Computed values

At the transition-state theory on r²SCAN-D4//PBE0-D3(BJ) level, the gas-phase reaction ZnI2 + HF → ZnFI + HI (remark: not checked against measurements; the saddle lies below the separated products; the barrier from the reactants' complex may be much higher) shows a log10 of the rate per molecule in s⁻¹ under 100 Pa of the co-reactant (200 °C) of -1.1, a log10 of the rate per molecule in s⁻¹ under 100 Pa of the co-reactant (300 °C) of -0.1 and a log10 of the rate per molecule in s⁻¹ under 100 Pa of the co-reactant (400 °C) of 0.6.
At the transition-state theory on ωB97M(2)//PBE0-D3(BJ) level, the gas-phase reaction V(NMe2)4 + NH3 → V(NH2)(NMe2)3 + HNMe2 (remark: not checked against measurements; the barrier from the reactants' complex may be much higher) shows a log10 of the rate per molecule in s⁻¹ under 100 Pa of the co-reactant (200 °C) of -5.6, a log10 of the rate per molecule in s⁻¹ under 100 Pa of the co-reactant (300 °C) of -4.2 and a log10 of the rate per molecule in s⁻¹ under 100 Pa of the co-reactant (400 °C) of -3.2.
According to transition-state theory on r²SCAN-D4//PBE0-D3(BJ), the gas-phase reaction SiMe4 + NH3 → SiMe3(NH2) + CH4 (remark: not checked against measurements; the barrier from the reactants' complex may be much higher) has a log10 of the rate per molecule in s⁻¹ under 100 Pa of the co-reactant (200 °C) of -19.4, a log10 of the rate per molecule in s⁻¹ under 100 Pa of the co-reactant (300 °C) of -15.4 and a log10 of the rate per molecule in s⁻¹ under 100 Pa of the co-reactant (400 °C) of -12.6.
According to transition-state theory on r²SCAN-D4//ωB97M-V, the gas-phase reaction InI3 + HF → InFI2 + HI (remark: not checked against measurements; the saddle lies below the separated products; the barrier from the reactants' complex may be much higher) has a log10 of the rate per molecule in s⁻¹ under 100 Pa of the co-reactant (200 °C) of -0.7, a log10 of the rate per molecule in s⁻¹ under 100 Pa of the co-reactant (300 °C) of 0.5 and a log10 of the rate per molecule in s⁻¹ under 100 Pa of the co-reactant (400 °C) of 1.0.
According to transition-state theory on ωB97M-V//PBE0-D3(BJ), the gas-phase reaction Te(NEtMe)2 + H2O → Te(NEtMe)(OH) + HNEtMe (remark: not checked against measurements; the barrier from the reactants' complex may be much higher) has a log10 of the rate per molecule in s⁻¹ under 100 Pa of the co-reactant (200 °C) of -1.8, a log10 of the rate per molecule in s⁻¹ under 100 Pa of the co-reactant (300 °C) of -1.1 and a log10 of the rate per molecule in s⁻¹ under 100 Pa of the co-reactant (400 °C) of -0.5.
According to transition-state theory on ωB97M-V//PBE0-D3(BJ), the gas-phase reaction Co(acac)(CO)2 + H2 → CoH(CO)2 + Hacac (acac: acetylacetonato) (remark: not checked against measurements; the saddle lies below the separated products; a ground state's spin is unsure; oxidative addition wasn't searched) has a log10 of the rate per molecule in s⁻¹ under 100 Pa of the co-reactant (200 °C) of -7.4, a log10 of the rate per molecule in s⁻¹ under 100 Pa of the co-reactant (300 °C) of -5.4 and a log10 of the rate per molecule in s⁻¹ under 100 Pa of the co-reactant (400 °C) of -4.0.
According to transition-state theory on CCSD(T)//PBE0-D3(BJ), the gas-phase reaction ReO3Me + HF → ReO3F + CH4 (remark: not checked against measurements; the barrier from the reactants' complex may be much higher) has a log10 of the rate per molecule in s⁻¹ under 100 Pa of the co-reactant (200 °C) of -12.8, a log10 of the rate per molecule in s⁻¹ under 100 Pa of the co-reactant (300 °C) of -10.1 and a log10 of the rate per molecule in s⁻¹ under 100 Pa of the co-reactant (400 °C) of -8.2.
At the transition-state theory on CCSD(T)//PBE0-D3(BJ) level, the gas-phase reaction WO2F2 + SiH4 → WO2HF + SiH3F (remark: not checked against measurements) shows a log10 of the rate per molecule in s⁻¹ under 100 Pa of the co-reactant (200 °C) of -4.3, a log10 of the rate per molecule in s⁻¹ under 100 Pa of the co-reactant (300 °C) of -3.1 and a log10 of the rate per molecule in s⁻¹ under 100 Pa of the co-reactant (400 °C) of -2.2.
At the transition-state theory on r²SCAN-D4//PBE0-D3(BJ) level, the gas-phase reaction Ti(OiPr)4 + H2O → Ti(OH)(OiPr)3 + iPrOH (remark: not checked against measurements; the saddle lies below the separated products; the barrier from the reactants' complex may be much higher) shows a log10 of the rate per molecule in s⁻¹ under 100 Pa of the co-reactant (200 °C) of 1.5, a log10 of the rate per molecule in s⁻¹ under 100 Pa of the co-reactant (300 °C) of 1.6 and a log10 of the rate per molecule in s⁻¹ under 100 Pa of the co-reactant (400 °C) of 1.8.
According to transition-state theory on r²SCAN-D4//ωB97M-V, the gas-phase reaction BiI3 + H2O → BiI2(OH) + HI (remark: not checked against measurements; the saddle lies below the separated products; the barrier from the reactants' complex may be much higher) has a log10 of the rate per molecule in s⁻¹ under 100 Pa of the co-reactant (200 °C) of -4.2, a log10 of the rate per molecule in s⁻¹ under 100 Pa of the co-reactant (300 °C) of -2.9 and a log10 of the rate per molecule in s⁻¹ under 100 Pa of the co-reactant (400 °C) of -2.0.
At the transition-state theory on ωB97M(2)//PBE0-D3(BJ) level, the gas-phase reaction Ge(NEtMe)4 + H2O → Ge(NEtMe)3(OH) + HNEtMe (remark: not checked against measurements; the barrier from the reactants' complex may be much higher) shows a log10 of the rate per molecule in s⁻¹ under 100 Pa of the co-reactant (200 °C) of -5.9, a log10 of the rate per molecule in s⁻¹ under 100 Pa of the co-reactant (300 °C) of -4.4 and a log10 of the rate per molecule in s⁻¹ under 100 Pa of the co-reactant (400 °C) of -3.4.
At the transition-state theory on ωB97M(2)//PBE0-D3(BJ) level, the gas-phase reaction Zr(OiPr)4 + NH3 → Zr(NH2)(OiPr)3 + iPrOH (remark: not checked against measurements; the saddle lies below the separated products; the barrier from the reactants' complex may be much higher) shows a log10 of the rate per molecule in s⁻¹ under 100 Pa of the co-reactant (200 °C) of -4.1, a log10 of the rate per molecule in s⁻¹ under 100 Pa of the co-reactant (300 °C) of -3.2 and a log10 of the rate per molecule in s⁻¹ under 100 Pa of the co-reactant (400 °C) of -2.6.
At the transition-state theory on r²SCAN-D4//PBE0-D3(BJ) level, the gas-phase reaction GaEt3 + NH3 → GaEt2(NH2) + C2H6 (remark: not checked against measurements; the barrier from the reactants' complex may be much higher) shows a log10 of the rate per molecule in s⁻¹ under 100 Pa of the co-reactant (200 °C) of -3.3, a log10 of the rate per molecule in s⁻¹ under 100 Pa of the co-reactant (300 °C) of -2.2 and a log10 of the rate per molecule in s⁻¹ under 100 Pa of the co-reactant (400 °C) of -1.4.
At the transition-state theory on r²SCAN-D4//PBE0-D3(BJ) level, the gas-phase reaction Zr(OMe)4 + HF → ZrF(OMe)3 + MeOH (remark: not checked against measurements; the saddle lies below the separated products; the reactants first form a complex; the barrier from the reactants' complex may be much higher; at the collision or kT/h limit) shows a log10 of the rate per molecule in s⁻¹ under 100 Pa of the co-reactant (300 °C) of 6.9 and a log10 of the rate per molecule in s⁻¹ under 100 Pa of the co-reactant (400 °C) of 6.9.
According to transition-state theory on ωB97M(2)//PBE0-D3(BJ), the gas-phase reaction CoCp(cod) + H2 → CoH(cod) + CpH (cod: 1,5-cyclooctadiene) (remark: not checked against measurements; the saddle lies below the separated products; far from the other functionals; a ground state's spin is unsure; the products need a change of spin; oxidative addition wasn't searched) has a log10 of the rate per molecule in s⁻¹ under 100 Pa of the co-reactant (200 °C) of -32.4, a log10 of the rate per molecule in s⁻¹ under 100 Pa of the co-reactant (300 °C) of -25.1 and a log10 of the rate per molecule in s⁻¹ under 100 Pa of the co-reactant (400 °C) of -20.7.
At the transition-state theory on PBE0-D3(BJ) level, the gas-phase reaction MoCl4(thf)2 + SiH4 → MoHCl3(thf)2 + SiH3Cl (thf: tetrahydrofuran) (remark: not checked against measurements; oxidative addition wasn't searched) shows a log10 of the rate per molecule in s⁻¹ under 100 Pa of the co-reactant (200 °C) of -6.3, a log10 of the rate per molecule in s⁻¹ under 100 Pa of the co-reactant (300 °C) of -4.8 and a log10 of the rate per molecule in s⁻¹ under 100 Pa of the co-reactant (400 °C) of -3.7.
At the transition-state theory on ωB97M-V//PBE0-D3(BJ) level, the gas-phase reaction Co(MeCp)(cod) + NH3 → Co(NH2)(cod) + MeCpH (cod: 1,5-cyclooctadiene) (remark: not checked against measurements; the products need a change of spin; the barrier from the reactants' complex may be much higher) shows a log10 of the rate per molecule in s⁻¹ under 100 Pa of the co-reactant (200 °C) of -20.4, a log10 of the rate per molecule in s⁻¹ under 100 Pa of the co-reactant (300 °C) of -16.4 and a log10 of the rate per molecule in s⁻¹ under 100 Pa of the co-reactant (400 °C) of -13.5.
According to transition-state theory on ωB97M-V, the gas-phase reaction RhF3 + NH3 → RhF2(NH2) + HF (remark: not checked against measurements; the saddle lies below the separated products; unsure, as CCSD(T) disagrees; a ground state's spin is unsure; the reactants first form a complex; the barrier from the reactants' complex may be much higher; at the collision or kT/h limit) has a log10 of the rate per molecule in s⁻¹ under 100 Pa of the co-reactant (400 °C) of 6.9.
At the transition-state theory on ωB97M-V//PBE0-D3(BJ) level, the gas-phase reaction IrI3 + NH3 → IrI2(NH2) + HI (remark: not checked against measurements; unsure, as CCSD(T) disagrees; a ground state's spin is unsure; the products need a change of spin; the barrier from the reactants' complex may be much higher) shows a log10 of the rate per molecule in s⁻¹ under 100 Pa of the co-reactant (200 °C) of -2.9, a log10 of the rate per molecule in s⁻¹ under 100 Pa of the co-reactant (300 °C) of -1.9 and a log10 of the rate per molecule in s⁻¹ under 100 Pa of the co-reactant (400 °C) of -1.1.
At the transition-state theory on ωB97M(2)//PBE0-D3(BJ) level, the gas-phase reaction RuCp(dmpd) + NH3 → RuCp(NH2) + Hdmpd (dmpd: 2,4-dimethylpentadienyl) (remark: not checked against measurements; the saddle lies below the separated products; the barrier from the reactants' complex may be much higher) shows a log10 of the rate per molecule in s⁻¹ under 100 Pa of the co-reactant (200 °C) of -16.4, a log10 of the rate per molecule in s⁻¹ under 100 Pa of the co-reactant (300 °C) of -11.8 and a log10 of the rate per molecule in s⁻¹ under 100 Pa of the co-reactant (400 °C) of -8.6.
According to transition-state theory on ωB97M(2)//PBE0-D3(BJ), the gas-phase reaction VI4 + H2O → VI3(OH) + HI (remark: not checked against measurements; the barrier from the reactants' complex may be much higher) has a log10 of the rate per molecule in s⁻¹ under 100 Pa of the co-reactant (200 °C) of -4.6, a log10 of the rate per molecule in s⁻¹ under 100 Pa of the co-reactant (300 °C) of -3.2 and a log10 of the rate per molecule in s⁻¹ under 100 Pa of the co-reactant (400 °C) of -2.2.
At the transition-state theory on ωB97M-V//PBE0-D3(BJ) level, the gas-phase reaction ZrI4 + NH3 → ZrI3(NH2) + HI (remark: not checked against measurements; the barrier from the reactants' complex may be much higher) shows a log10 of the rate per molecule in s⁻¹ under 100 Pa of the co-reactant (200 °C) of -4.8, a log10 of the rate per molecule in s⁻¹ under 100 Pa of the co-reactant (300 °C) of -3.3 and a log10 of the rate per molecule in s⁻¹ under 100 Pa of the co-reactant (400 °C) of -2.3.
At the transition-state theory on CCSD(T)//PBE0-D3(BJ) level, the gas-phase reaction MoOCl3 + H2 → Mo(O)HCl2 + HCl (remark: not checked against measurements) shows a log10 of the rate per molecule in s⁻¹ under 100 Pa of the co-reactant (200 °C) of -6.9, a log10 of the rate per molecule in s⁻¹ under 100 Pa of the co-reactant (300 °C) of -5.0 and a log10 of the rate per molecule in s⁻¹ under 100 Pa of the co-reactant (400 °C) of -3.6.
At the transition-state theory on ωB97M(2)//PBE0-D3(BJ) level, the gas-phase reaction Pt(MeCp)Me3 + NH3 → Pt(MeCp)Me2(NH2) + CH4 (remark: not checked against measurements; the barrier from the reactants' complex may be much higher) shows a log10 of the rate per molecule in s⁻¹ under 100 Pa of the co-reactant (200 °C) of -21.2, a log10 of the rate per molecule in s⁻¹ under 100 Pa of the co-reactant (300 °C) of -17.0 and a log10 of the rate per molecule in s⁻¹ under 100 Pa of the co-reactant (400 °C) of -14.1.
According to transition-state theory on CCSD(T)//PBE0-D3(BJ), the gas-phase reaction TiF4 + SiH4 → TiHF3 + SiH3F (remark: not checked against measurements) has a log10 of the rate per molecule in s⁻¹ under 100 Pa of the co-reactant (200 °C) of -8.2, a log10 of the rate per molecule in s⁻¹ under 100 Pa of the co-reactant (300 °C) of -6.1 and a log10 of the rate per molecule in s⁻¹ under 100 Pa of the co-reactant (400 °C) of -4.7.
According to transition-state theory on r²SCAN-D4//PBE0-D3(BJ), the gas-phase reaction PdCp(allyl) + HF → Pd(allyl)F + CpH (remark: not checked against measurements; the saddle lies below the separated products; the barrier from the reactants' complex may be much higher) has a log10 of the rate per molecule in s⁻¹ under 100 Pa of the co-reactant (200 °C) of -1.6, a log10 of the rate per molecule in s⁻¹ under 100 Pa of the co-reactant (300 °C) of 0.2 and a log10 of the rate per molecule in s⁻¹ under 100 Pa of the co-reactant (400 °C) of 1.4.
At the transition-state theory on CCSD(T)//PBE0-D3(BJ) level, the gas-phase reaction CrCp2 + NH3 → CrCp(NH2) + CpH (remark: not checked against measurements; a ground state's spin is unsure; the program warned about an electronic state; the products need a change of spin; the barrier from the reactants' complex may be much higher) shows a log10 of the rate per molecule in s⁻¹ under 100 Pa of the co-reactant (200 °C) of -11.3, a log10 of the rate per molecule in s⁻¹ under 100 Pa of the co-reactant (300 °C) of -8.9 and a log10 of the rate per molecule in s⁻¹ under 100 Pa of the co-reactant (400 °C) of -7.2.
At the transition-state theory on r²SCAN-D4//PBE0-D3(BJ) level, the gas-phase reaction WCl4 + H2 → WHCl3 + HCl (remark: not checked against measurements; oxidative addition wasn't searched) shows a log10 of the rate per molecule in s⁻¹ under 100 Pa of the co-reactant (200 °C) of -7.6, a log10 of the rate per molecule in s⁻¹ under 100 Pa of the co-reactant (300 °C) of -5.3 and a log10 of the rate per molecule in s⁻¹ under 100 Pa of the co-reactant (400 °C) of -3.8.
According to transition-state theory on PBE0-D3(BJ), the gas-phase reaction Sc(OiPr)3 + NH3 → Sc(NH2)(OiPr)2 + iPrOH (remark: not checked against measurements; the saddle lies below the separated products; the reactants first form a complex; the barrier from the reactants' complex may be much higher) has a log10 of the rate per molecule in s⁻¹ under 100 Pa of the co-reactant (200 °C) of 0.1, a log10 of the rate per molecule in s⁻¹ under 100 Pa of the co-reactant (300 °C) of 1.6 and a log10 of the rate per molecule in s⁻¹ under 100 Pa of the co-reactant (400 °C) of 2.7.
At the transition-state theory on PBE0-D3(BJ) level, the gas-phase reaction WCp2H2 + HF → WCp2HF + H2 (remark: not checked against measurements; the barrier from the reactants' complex may be much higher) shows a log10 of the rate per molecule in s⁻¹ under 100 Pa of the co-reactant (200 °C) of -15.4, a log10 of the rate per molecule in s⁻¹ under 100 Pa of the co-reactant (300 °C) of -12.1 and a log10 of the rate per molecule in s⁻¹ under 100 Pa of the co-reactant (400 °C) of -9.8.
At the transition-state theory on ωB97M(2)//PBE0-D3(BJ) level, the gas-phase reaction Ti(OtBu)4 + H2O → Ti(OH)(OtBu)3 + tBuOH (remark: not checked against measurements; the barrier from the reactants' complex may be much higher) shows a log10 of the rate per molecule in s⁻¹ under 100 Pa of the co-reactant (200 °C) of -1.7, a log10 of the rate per molecule in s⁻¹ under 100 Pa of the co-reactant (300 °C) of -1.2 and a log10 of the rate per molecule in s⁻¹ under 100 Pa of the co-reactant (400 °C) of -0.8.
At the transition-state theory on r²SCAN-D4//PBE0-D3(BJ) level, the gas-phase reaction SiMe3(NEt2) + NH3 → SiMe3(NH2) + HNEt2 (remark: not checked against measurements; the barrier from the reactants' complex may be much higher) shows a log10 of the rate per molecule in s⁻¹ under 100 Pa of the co-reactant (200 °C) of -12.9, a log10 of the rate per molecule in s⁻¹ under 100 Pa of the co-reactant (300 °C) of -10.3 and a log10 of the rate per molecule in s⁻¹ under 100 Pa of the co-reactant (400 °C) of -8.5.